First-principles data

According to PW91, a slab cut parallel to the (001) plane of tantalum carbide (thickness t ≈ 9 Å) has a work function of 3.54 eV.